DFT results

the Sc-Hf-Zr-Al compound ScHfZrAl (space group Pmmm, #47) was studied in r²SCAN, where its DOS at the Fermi level (SOC included) equals 0.89 per eV per atom and its cohesive energy Ec including the spin-orbit interaction equals 5.04 eV/atom.
Within r²SCAN, the tantalum selenide Ta2Se3 (space group C2/m, #12) is found to have a DOS at the Fermi level (SOC included) of 0.35 per eV per atom.
Within r2SCAN+rVV10, Y8CTe3Se3 (space group R-3m, #166) is found to have a DOS at the Fermi level (SOC included) of 0.51 per eV per atom.
Within r²SCAN, the Ti-Ta-Mn compound TiTa5Mn4 (space group P4/mmm, #123) is found to have a DOS at the Fermi level (SOC included) of 0.40 per eV per atom and a cohesive energy Ec including the spin-orbit interaction of 5.61 eV/atom.
Pu2Tc2Ge2C (space group C2/m) was studied in r²SCAN, where its DOS at the Fermi level (SOC included) equals 1.01 per eV per atom.
Ti6IrPd (space group Pm-3) was studied in r²SCAN, where its DOS at the Fermi level (SOC included) equals 0.75 per eV per atom.
the Pd-Pt-Zn compound Pd4Pt3Zn2 (space group C2/m, #12) was studied in r²SCAN, where its DOS at the Fermi level (SOC included) equals 0.84 per eV per atom.
the silver bismuth fluoride Ag7BiF12 (space group R-3, #148) was studied in r²SCAN, where its DOS at the Fermi level (SOC included) equals 0.45 per eV per atom.
Within r²SCAN, the Ba-Ir-Zn-In compound BaIrZnIn (space group R3m, #160) is found to have a DOS at the Fermi level (SOC included) of 0.70 per eV per atom.
the yttrium tungsten nitride Y3W2N6 (space group I4/mmm, #139) was studied in r²SCAN, where its DOS at the Fermi level (SOC included) equals 0.22 per eV per atom and its cohesive energy Ec including the spin-orbit interaction equals 6.37 eV/atom.
the Sr-Pt-Al compound Sr3Pt2Al2 (space group Pbcm, #57) was studied in r²SCAN, where its DOS at the Fermi level (SOC included) equals 0.50 per eV per atom.
ordered LaRh2Sb1.5As0.5 (space group P-4m2, #115) was studied in r²SCAN, where its DOS at the Fermi level (SOC included) equals 0.55 per eV per atom.
the Hf-Mn-Ir compound Hf3MnIr2 (space group P4/mmm, #123) was studied in r²SCAN, where its DOS at the Fermi level (SOC included) equals 0.41 per eV per atom and its cohesive energy Ec including the spin-orbit interaction equals 6.40 eV/atom.
the plutonium platinum silicide PuPt2Si2 (space group P4/nmm, #129) was studied in r²SCAN, where its DOS at the Fermi level (SOC included) equals 0.73 per eV per atom.
the Ti-Nb-Au compound Ti3Nb3Au (space group P-1, #2) was studied in r²SCAN, where its DOS at the Fermi level (SOC included) equals 1.03 per eV per atom.
Within r²SCAN, the Ca-Pt-In-Ga compound Ca2Pt3InGa4 (space group P-4m2, #115) is found to have a DOS at the Fermi level (SOC included) of 0.42 per eV per atom.